DFT results

| compound | system | method | remark | result |
|---|---|---|---|---|
| a shorted capacitor of tetragonal (P4mm) BaTiO3 (001) between Ir-ended IrAl(001) electrodes | 17 cation planes thick, ending in BaO, CsCl-type IrAl strained to fit the film, abrupt single-domain model, planes counted from the interface that the polarization points away from | r²SCAN+rVV10 | not checked against measurements; the electrode is strained by up to 6.2% | cation ⟨q_Bader⟩ in cation layer 1 1.48 e; cation ⟨q_Bader⟩ in cation layer 2 2.24 e; cation ⟨q_Bader⟩ in cation layer 3 1.57 e; cation ⟨q_Bader⟩ in cation layer 4 2.27 e; cation ⟨q_Bader⟩ in cation layer 5 1.57 e; cation ⟨q_Bader⟩ in cation layer 6 2.28 e |
| wurtzite AlN(0001) thin film sandwiched between NbN(110) electrodes under short-circuit conditions | 8 cation layers, rock-salt NbN strained to match the film, abrupt interfaces, single domain, layers numbered along the polarization direction | r²SCAN+rVV10 | not checked against measurements | cation ⟨q_Bader⟩ in cation layer 1 2.39 e; cation ⟨q_Bader⟩ in cation layer 2 2.40 e; cation ⟨q_Bader⟩ in cation layer 3 2.40 e; cation ⟨q_Bader⟩ in cation layer 4 2.40 e; cation ⟨q_Bader⟩ in cation layer 5 2.40 e; cation ⟨q_Bader⟩ in cation layer 6 2.40 e |
| shorted capacitor of (0001)-oriented wurtzite-type AlN with (001)-oriented, VO2-terminated SrVO3 electrodes | 8 cation planes thick, cubic perovskite SrVO3 strained to fit the film, abrupt single-domain model, planes counted from the interface that the polarization points away from | r²SCAN+rVV10 | not checked against measurements; an electrode reconstructed | cation ⟨q_Bader⟩ in cation layer 1 2.39 e; cation ⟨q_Bader⟩ in cation layer 2 2.40 e; cation ⟨q_Bader⟩ in cation layer 3 2.40 e; cation ⟨q_Bader⟩ in cation layer 4 2.40 e; cation ⟨q_Bader⟩ in cation layer 5 2.40 e; cation ⟨q_Bader⟩ in cation layer 6 2.40 e |
| shorted capacitor of (0001)-oriented wurtzite-type AlN with (001)-oriented, SrO-terminated SrMoO3 electrodes | 8 cation planes thick, cubic perovskite SrMoO3 strained to fit the film, single domain, planes counted from the interface that the polarization points away from | r²SCAN+rVV10 | not checked against measurements; an electrode reconstructed; an interface reacted | cation ⟨q_Bader⟩ in cation layer 1 2.39 e; cation ⟨q_Bader⟩ in cation layer 2 2.40 e; cation ⟨q_Bader⟩ in cation layer 3 2.40 e; cation ⟨q_Bader⟩ in cation layer 4 2.40 e; cation ⟨q_Bader⟩ in cation layer 5 2.40 e; cation ⟨q_Bader⟩ in cation layer 6 2.40 e |
| a shorted capacitor of tetragonal (P4mm) PbTiO3 (001) between Pt(001) electrodes | 25 cation planes thick, ending in TiO2, fcc Pt strained to fit the film, abrupt single-domain model, planes counted from the interface that the polarization points away from | r²SCAN+rVV10 | not checked against measurements | cation ⟨q_Bader⟩ in cation layer 1 2.23 e; cation ⟨q_Bader⟩ in cation layer 2 1.43 e; cation ⟨q_Bader⟩ in cation layer 3 2.29 e; cation ⟨q_Bader⟩ in cation layer 4 1.43 e; cation ⟨q_Bader⟩ in cation layer 5 2.29 e; cation ⟨q_Bader⟩ in cation layer 6 1.43 e |
| wurtzite GaN(0001) capacitor with Zr-terminated ZrB2(0001) electrodes under short-circuit boundary conditions | single-domain ferroelectric 8 cation planes thick, misfit taken up by straining AlB2-type ZrB2, abrupt interfaces, P directed from plane 1 toward the opposite interface | r²SCAN+rVV10 | not checked against measurements | cation ⟨q_Bader⟩ in cation layer 1 1.53 e; cation ⟨q_Bader⟩ in cation layer 2 1.61 e; cation ⟨q_Bader⟩ in cation layer 3 1.61 e; cation ⟨q_Bader⟩ in cation layer 4 1.62 e; cation ⟨q_Bader⟩ in cation layer 5 1.62 e; cation ⟨q_Bader⟩ in cation layer 6 1.62 e |
| hexagonal wurtzite Al0.67Sc0.33N(0001) slab between the C-terminated (111) surfaces of two TiC electrodes shorted together | 8 cation planes thick, ordered alloy with zigzag chains of the rarer cation, rock-salt TiC strained to fit the film, single domain, planes counted from the interface that the polarization points away from | r²SCAN+rVV10 | not checked against measurements; the electrode is strained by up to 7.1%; an electrode reconstructed; an interface reacted | cation ⟨q_Bader⟩ in cation layer 1 2.20 e; cation ⟨q_Bader⟩ in cation layer 2 2.24 e; cation ⟨q_Bader⟩ in cation layer 3 2.23 e; cation ⟨q_Bader⟩ in cation layer 4 2.23 e; cation ⟨q_Bader⟩ in cation layer 5 2.23 e; cation ⟨q_Bader⟩ in cation layer 6 2.23 e |
| a shorted capacitor of polar (Pca21) Hf0.5Zr0.5O2 (111) between Ru(0001) electrodes | 6 cation planes thick, ordered alloy, at +2% biaxial strain, hcp Ru strained to fit the film, abrupt single-domain model, polarization counted from cubic fluorite, planes counted from the interface that the polarization points away from | r²SCAN+rVV10 | not checked against measurements | cation ⟨q_Bader⟩ in cation layer 1 2.56 e; cation ⟨q_Bader⟩ in cation layer 2 2.67 e; cation ⟨q_Bader⟩ in cation layer 3 2.68 e; cation ⟨q_Bader⟩ in cation layer 4 2.68 e; cation ⟨q_Bader⟩ in cation layer 5 2.67 e; cation ⟨q_Bader⟩ in cation layer 6 2.52 e |
| a shorted capacitor of wurtzite AlN (0001) between Co-ended CoAl(001) electrodes | 8 cation planes thick, CsCl-type CoAl strained to fit the film, abrupt single-domain model, planes counted from the interface that the polarization points away from | r²SCAN+rVV10 | not checked against measurements | cation ⟨q_Bader⟩ in cation layer 1 2.40 e; cation ⟨q_Bader⟩ in cation layer 2 2.40 e; cation ⟨q_Bader⟩ in cation layer 3 2.40 e; cation ⟨q_Bader⟩ in cation layer 4 2.40 e; cation ⟨q_Bader⟩ in cation layer 5 2.40 e; cation ⟨q_Bader⟩ in cation layer 6 2.40 e |
| a shorted capacitor of tetragonal (P42/nmc) ZrO2 (100) between Ti-ended TiN(111) electrodes | 8 cation planes thick, clamped to the polar phase's lattice, pseudocubic indices, fourfold axis in the plane along the polar phase's long axis, rock-salt TiN strained to fit the film, abrupt single-domain model, planes counted from an interface, mean of both sides | r²SCAN+rVV10 | not checked against measurements | cation ⟨q_Bader⟩ in cation layer 1 2.03 e; cation ⟨q_Bader⟩ in cation layer 2 2.67 e; cation ⟨q_Bader⟩ in cation layer 3 2.68 e; cation ⟨q_Bader⟩ in cation layer 4 2.68 e |
| shorted metal-ferroelectric-metal structure of Pca2_1 Hf0.5Zr0.5O2(001) with Mo(110) as top and bottom electrodes | 8 cation planes thick, ordered alloy, bcc Mo strained to fit the film, single domain, polarization counted from cubic fluorite, with Si in place of all the outermost cations at its top interface, polarized away from the top interface, planes counted from the interface that the polarization points away from | r²SCAN+rVV10 | not checked against measurements | cation ⟨q_Bader⟩ in cation layer 1 2.78 e; cation ⟨q_Bader⟩ in cation layer 2 2.68 e; cation ⟨q_Bader⟩ in cation layer 3 2.67 e; cation ⟨q_Bader⟩ in cation layer 4 2.67 e; cation ⟨q_Bader⟩ in cation layer 5 2.67 e; cation ⟨q_Bader⟩ in cation layer 6 2.67 e |
| shorted metal-ferroelectric-metal structure of Pca2_1 ZrO2(001) with Ag(111) as top and bottom electrodes | 8 cation planes thick, fcc Ag strained to fit the film, abrupt single-domain model, polarization counted from cubic fluorite, planes counted from the interface that the polarization points away from | r²SCAN+rVV10 | not checked against measurements; the electrode is strained by up to 5.3% | cation ⟨q_Bader⟩ in cation layer 1 2.60 e; cation ⟨q_Bader⟩ in cation layer 2 2.67 e; cation ⟨q_Bader⟩ in cation layer 3 2.68 e; cation ⟨q_Bader⟩ in cation layer 4 2.68 e; cation ⟨q_Bader⟩ in cation layer 5 2.68 e; cation ⟨q_Bader⟩ in cation layer 6 2.69 e |